DFT-LDA gives the (0001) surface of TiGe [P6_3/mmc] (d_slab = 12.7 Å) a work function of 4.60 eV.

DFT (PBEsol) gives the (0001) surface of RuCo3 [P6_3/mmc] (d_slab = 8.0 Å) a work function of 5.14 eV.

DFT (PBE) gives a (111)-cut slab of Co (around 8 Å in thickness) a work function of 4.99 eV.

DFT (PBE) predicts that the (11-20) surface of AgCoSi4 [R-3m] (d_slab = 7.6 Å) has a work function of 4.85 eV.